According to r2SCAN, fluorine substituting for oxygen in amorphous InGaZnO4 generated with a cooling rate of 270 K/ps (O site, original bond lengths 1.82 Å (Ga), 2.14 Å (In), 2.32 Å (In)) (remark: a learned potential made the glass; not checked against measurements; one site in one model) has an incorporation energy of ½F2 into the O vacancy (initial charge 0, final charge +1, Fermi energy at the CBM, negative if exothermic) of -4.58 eV and an incorporation energy of ½F2 into the O vacancy (initial charge +2, final charge +1, Fermi energy at the CBM, negative if exothermic) of -4.14 eV.